DFT results

Mo5RuH5 (P3m1) by DFT-r2SCAN -> V/N 9 Å3/atom
Ba5Bi2O9Cl2 (R32) by DFT-r2SCAN -> V/N 22 Å3/atom
Cs2SeBr6 (P-3m1) by optB86b-vdW -> V/N 34 Å3/atom
Sn2Sb4Te2Se3 (R-3m) by DFT-PBE -> V/N 30 Å3/atom